Task: estimate the GW (G₀W₀@r2SCAN) result for Na2LiSbS4 (C2) (remark: doubtful: the cells may differ in a second way, such as a distortion that only some of them made, so their differences needn't come from the stated change).
Answer: calculated band gap E_g 2.88 eV

Q: What does B3LYP give for Cs2AgCoCl6 (P-3m1)?
A: The calculated band gap E_g is 2.76 eV.